First-principles data

[r²SCAN+rVV10] Br-covered Si(001)-2×1, reaction H(g) + Br* → HBr(g) (abstraction by a radical) at a surface Si atom, 2.36 nm² cell: change in activation energy on including ZPE, with the adsorbed state as the initial state = 0.00 eV, ΔE_ZPE of the TS with respect to the separated reactants = 0.02 eV, ZPE contribution to the adsorption energy of the precursor state before reaction = 0.03 eV, zero-point correction to ΔE_rxn, from the separated reactants to the separated products = 0.13 eV